First-principles data

r2SCAN+rVV10 gives GaV2Te4 (space group C2/m) an elastic constant C11 of 77.3 GPa, an elastic constant C12 of 22.8 GPa, an elastic constant C13 of 25.1 GPa, an elastic constant C22 of 93.6 GPa, an elastic constant C23 of 34.0 GPa and an elastic constant C33 of 82.7 GPa. r2SCAN shifted to the HSE06 gap gives KNa3Ag2P2 (space group Pm) a theoretical offset of the absorption onset above the band gap of 0.48 eV, a lowest photon energy with direct absorption coefficient α_dir ≥ 10 μm⁻¹ of 1.94 eV and a photovoltaic efficiency limit of a 0.5 μm film from direct optical transitions of 20.0 %. r²SCAN gives Sr8Ni3N8 (space group No. 12) an E(VB) − E(VB−1) in the spin channel of the valence-band maximum of 0.00 eV. r²SCAN predicts that CaLaNiCu (space group Amm2) has a σ_abs/V for a small spherical nanoparticle in water at λ = 400–700 nm of 21 μm²/μm³ and a σ_abs/V for a small spherical nanoparticle in water at λ = 700–1350 nm of 6.5 μm²/μm³. r2SCAN+rVV10 shifted to the HSE06 gap predicts that C17H10ClF4N3 (space group No. 2) has a refractive index at 589 nm at 45° to the c axis of 1.66, a 589 nm refractive index along an indicatrix axis inclined at 14° to b of 1.79 and a principal refractive index at 589 nm (38° from a) of 1.96. r²SCAN predicts that Y3Au4 (space group R-3) has a N(EF) with SOC of 0.48 per eV per atom. r²SCAN predicts that Mg5Cu2Ga5 (space group No. 12) has a DOS at the Fermi level of 0.30 per eV per atom. r²SCAN predicts that Zr2RhAs (space group No. 11) has a ħω_p (intraband, unscreened) of 3.38 eV, a lowest of the three principal unscreened plasma energies of 3.01 eV, an energy of the lowest-lying plasmon of 16.85 eV, an αs (opaque sample) of 48 %, a T_lum (film thickness 10 nm) of 27 % and a width of the energy range where the principal components of Re ε differ in sign of 0.00 eV. r²SCAN gives NaZnSiO3(OH) (space group No. 19) an electron density-of-states effective mass of 0.45 m₀, an effective density of states for electrons at T = 300 K of 7.7e+18 per cm³, an energy distance from the lowest conduction band to the next of 1.88 eV, an effective mass of a hole (m*h) of 3.2 m₀, a density-of-states mass md* for holes of 4.1 m₀ and a Nv at 300 K of 2.1e+20 per cm³. r²SCAN gives alpha-Tm2Si2O7 (remark: 4f levels left out) a band gap pressure coefficient of 32.1 meV/GPa, a theoretical V(dE_g/dV) of -4.30 eV, a theoretical logarithmic volume derivative of the minimum direct bandgap of -4.76 eV and an inverse volume compressibility of 134 GPa. r²SCAN predicts that MgAu5Zn2 (space group No. 42) has an electric field gradient Vzz at Mg of -0.18 ×10²¹ V/m², a η of the EFG at Mg of 0.60, a magnitude of CQ(Mg) of 0.869 MHz, a highest Mg NQR frequency of 0.246 MHz, an electric field gradient Vzz at Zn of 0.93 ×10²¹ V/m² and a η of the EFG at Zn of 0.13. r2SCAN+rVV10 gives OsI2F6 (space group No. 2) a dNN(Os–F) of 1.87 angstrom and a closest I–I contact distance of 2.60 angstrom. HSE predicts that AgPdO(PO4) (space group No. 2) has a max. abs. magnetic moment per Pd atom (within atomic spheres) of 0.75 μB and a max. abs. magnetic moment per O atom (within atomic spheres) of 0.29 μB. r2SCAN + spin-orbit coupling predicts that C12H9FOS2 (space group No. 4) has a spin splitting of the valence band of 0.00 meV and a conduction band spin-splitting energy of 0.00 meV. r²SCAN predicts that Mg5Zn4 (space group No. 12) has a width of the energy range where the principal components of Re ε differ in sign of 0.00 eV and a mean imaginary part of the interband dielectric function from 800 to 2500 nm of 55. r2SCAN+rVV10 gives C14H13NO6Zn (space group No. 2) a dNN(H–O) of 0.96 angstrom, a dNN(H–C) of 1.08 angstrom, a dNN(C–O) of 1.24 angstrom, a dNN(N–C) of 1.34 angstrom, a closest C–C contact distance of 1.38 angstrom and a dNN(Zn–O) of 1.97 angstrom. r2SCAN+rVV10 gives GaIF (space group No. 2) a volume per atom of 27.7 Å3/atom. HSE gives CuAu2F6 (space group No. 15) a theoretical Eg^dir of 2.55 eV and a theoretical band gap including spin-orbit coupling of 2.38 eV. r2SCAN+U predicts that FeTaO4 (space group No. 30) has a dNN(Ta–O) of 1.90 angstrom and a dNN(Fe–O) of 1.99 angstrom. r²SCAN predicts that Ru-99 Mossbauer data on ScTiRu2 (space group No. 225) has an isomer shift (IS) at the Ru site relative to Ru metal of -0.05 mm/s and a ruthenium nuclear quadrupole coupling e²Qq of 0.00 mm/s. r2SCAN+U predicts that Ba3CuFe2O9 (space group No. 164) has a total magnetic moment per atom of 0.00 μB per atom. r²SCAN gives Li(O2)4 (space group No. 166) a σ_abs/V for a small spherical nanoparticle in water at λ = 400–700 nm of 7.4 μm²/μm³ and a σ_abs/V for a small spherical nanoparticle in water at λ = 700–1350 nm of 18 μm²/μm³. r²SCAN predicts that RbAu(IO3)4 (space group No. 5) has an E_above_hull of 0.0 meV atom⁻¹, a cohesive energy (E_coh) of 2.86 eV per atom, a mass density of 5.42 g/cc and a formation enthalpy with spin-orbit coupling of -0.449 eV per atom. r²SCAN gives CaYPtAu (space group No. 38) a reflectance dip wavelength of 600 nm and a reflectance at the dip of 40 %. r²SCAN gives Ca2Y3Pt2 (space group No. 12) a 4d orbital population per Y atom (occupied states) of 2.1, a centre of gravity of the occupied Y 4d states with respect to the Fermi energy of -1.91 eV, a 5d orbital population per Pt atom (occupied states) of 9.1 and a centre of gravity of the occupied Pt 5d states with respect to the Fermi energy of -3.64 eV. r2SCAN+rVV10 gives La2AuScTe5 (space group No. 36) a band gap pressure coefficient of -33.7 meV/GPa, a theoretical V(dE_g/dV) of 1.90 eV, a theoretical logarithmic volume derivative of the minimum direct bandgap of 1.90 eV and an inverse volume compressibility of 56.5 GPa. r²SCAN gives Pb4MnSb6S14 (space group P21/c) a bulk modulus K of 28 GPa. r2SCAN+rVV10 gives C14H16B2FeO4 (space group No. 12) a theoretical bandgap of 2.96 eV. r2SCAN+rVV10 gives CsLiMgS2 (space group No. 119) a volume per atom of 24.4 Å3/atom. r²SCAN predicts that La8CoAl2 (space group No. 12) has an elastic constant C11 of 59.8 GPa, an elastic constant C12 of 26.5 GPa, an elastic constant C13 of 28.3 GPa, an elastic constant C22 of 68.7 GPa, an elastic constant C23 of 27.8 GPa and an elastic constant C33 of 68.4 GPa. r2SCAN+rVV10 gives Ga2SnI6 (space group R3) an E_above_hull of 0.0 meV atom⁻¹, a cohesive energy (E_coh) of 2.56 eV per atom, a mass density of 4.72 g/cc and a formation enthalpy with spin-orbit coupling of -0.516 eV per atom. r²SCAN gives Ca3Si2N2 (space group No. 11) a 3p orbital population per Si atom (occupied states) of 2.8, a centre of gravity of the occupied Si 3p states with respect to the Fermi energy of -2.99 eV, a 2p orbital population per N atom (occupied states) of 4.7 and a centre of gravity of the occupied N 2p states with respect to the Fermi energy of -3.37 eV.